Compound; System; Functional; Remark; net Bader charge of the lower Au normalized to interface area [e/nm²]; Q_Bader/A of the upper Ir [e/nm²]
Au(111)–Ir(111) junction of two fcc metals; listed from the bottom up, matched at 12:13 surface cells, strained by up to 1.5%, each crystal's close-packed rows turned from the last one's by 16°; r2SCAN meta-GGA; an idealized interface; -0.5; 0.5